With transition-state theory on HSE06-D3(BJ)//r2SCAN+rVV10, we obtain for the etch step (*O)3Si(CH3) + CF3(g) → (*O)3Si(CH2•) + CHF3(g) (CF3• taking H) on single-silanol-terminated (101) surface of α-cristobalite SiO2 with a hydroxyl density of 4.9 nm⁻² (simulation cell of 1.63 nm²) (remark: this method missed its lab check on barriers; a barrierless path may exist; semilocal DFT tends to lower or remove radicals' barriers) a log₁₀ of the barrier-crossing rate (s⁻¹ per free site) from the gas phase at 25 °C and 1 Torr of -3.1, a log₁₀ of the barrier-crossing rate (s⁻¹ per free site) from the gas phase at 250 °C and 1 Torr of -1.0, a log₁₀ of the barrier-crossing rate (s⁻¹ per free site) from the gas phase at 600 °C and 1 Torr of 0.4, a log10 of the forward rate constant (s⁻¹) at 25 °C, starting from the adsorbed reactant of 4.2 and a log10 of the forward rate constant (s⁻¹) at 250 °C, starting from the adsorbed reactant of 7.4.

Calculations on the etch step (*Si)(*SiH)Si(OH)2 + H2O(g) → (*Si)Si(OH)3 + *SiH2 (H2O breaking the Si-Si chain bond; once the site has reacted with 1 H2O) on H-covered Si(110) with one adatom bound to each topmost Si (simulation cell of 1.25 nm²) with transition-state theory on r2SCAN+rVV10 (remark: this method missed its lab check on barriers) yield a log₁₀ of the barrier-crossing rate (s⁻¹ per free site) from the gas phase at 25 °C and 1 Torr of -16.1, a log₁₀ of the barrier-crossing rate (s⁻¹ per free site) from the gas phase at 250 °C and 1 Torr of -8.4, a log₁₀ of the barrier-crossing rate (s⁻¹ per free site) from the gas phase at 600 °C and 1 Torr of -4.1, a log10 of the forward rate constant (s⁻¹) at 25 °C, starting from the adsorbed reactant of -13.3, a log10 of the forward rate constant (s⁻¹) at 250 °C, starting from the adsorbed reactant of -2.5 and a log10 of the forward rate constant (s⁻¹) at 600 °C, starting from the adsorbed reactant of 3.2.

With transition-state theory on HSE06-D3(BJ)//r2SCAN+rVV10 with a ωB97M-V cluster correction, we obtain for the etch step (*Ge)2(*GeH)Ge• + SF4(g) → (*Ge)2(*GeH)GeF + SF3(g) (the dangling bond taking F from SF4) on Ge(100)-(2×1), with one H on each dimer atom (1.28 nm² cell) (remark: r2SCAN+rVV10 missed its lab check on barriers; semilocal DFT tends to lower or remove radicals' barriers) a log₁₀ of the barrier-crossing rate (s⁻¹ per free site) from the gas phase at 25 °C and 1 Torr of -4.4, a log₁₀ of the barrier-crossing rate (s⁻¹ per free site) from the gas phase at 250 °C and 1 Torr of -1.7, a log₁₀ of the barrier-crossing rate (s⁻¹ per free site) from the gas phase at 600 °C and 1 Torr of 0.0, a log10 of the forward rate constant (s⁻¹) at 25 °C, starting from the adsorbed reactant of 4.2 and a log10 of the forward rate constant (s⁻¹) at 250 °C, starting from the adsorbed reactant of 7.9.